Computed values

Compound	System	Method	Remark	Result
baddeleyite (ZrO₂)	vacancy-lanthanum pair (v_{O}–La_{Zr}), charge -2, spin 1/2, on the O site with 3 Zr at a mean 2.09 Å, about C1 symmetry, nucleus: O with 4 Zr at 2.15 to 2.25 Å, 2.2 Å from the atom with the most spin	r²SCAN on HSE06 geometries	in a test radical the isotropic part was over 25% off the all-electron value	¹⁷O Fermi contact term -4.38 MHz; anisotropic ¹⁷O hyperfine coupling constant b (A∥ = a + 2b) -4.32 MHz
monoclinic HfO₂	sulfur-carbon pair (S_{O}–C_{O}), charge +1, spin 1/2, on the O site with 3 Hf at a mean 2.08 Å and the O site with 3 Hf at a mean 2.08 Å, about C1 symmetry, nucleus: O with 3 Hf at 2.04 to 2.27 Å, 2.71 Å from the atom with the most spin	PBEsol on HSE06 geometries	-	¹⁷O Fermi contact term -5.36 MHz; anisotropic ¹⁷O hyperfine coupling constant b (A∥ = a + 2b) -5.23 MHz; electric quadrupole interaction constant eQV_zz/h of O-17 0.75 MHz; spin density integrated over the atom's Voronoi cell 0.037 electrons
theta-Al₂O₃	gallium-fluorine pair (Ga_{Al}–F_{O}), charge 0, spin 1/2, on the Al site with 4 O at a mean 1.77 Å and the O site with 3 Al at a mean 1.83 Å, about Cs symmetry, nucleus: O with 2 Al at 1.74 to 1.82 Å and 1 Ga at 1.87 Å, 1.87 Å from the atom with the most spin, mean of 2 alike	r²SCAN on HSE06 geometries	this charge is never the stable one; in a test radical the isotropic part was over 25% off the all-electron value	¹⁷O Fermi contact term -106 MHz; anisotropic ¹⁷O hyperfine coupling constant b (A∥ = a + 2b) -11.4 MHz